{"compound": "orthorhombic tantalum(V) nitride", "method": "r²SCAN", "hole mass (harmonic mean over directions) [m_e]": 0.554}
{"compound": "monoclinic Bi3SbV4O16", "space_group": "P2, monoclinic", "method": "vdW-DF-C09", "remark": "doubtful", "hole mass (harmonic mean over directions) [m_e]": 1.670}
{"compound": "rhombohedral MgLa2GeO6", "space_group": "R-3, rhombohedral", "system": "-2% biaxial strain in the (0001) plane", "method": "WC", "remark": "doubtful", "hole mass (harmonic mean over directions) [m_e]": 1.661}
{"compound": "Mg2CdZn4O7", "space_group": "R3m", "system": "-4.5% uniaxial strain along [0001]", "method": "r²SCAN", "hole mass (harmonic mean over directions) [m_e]": 0.753, "energy relative to the unstrained cell [meV/atom]": 14.21, "uniaxial stress, positive in tension [GPa]": -7.729}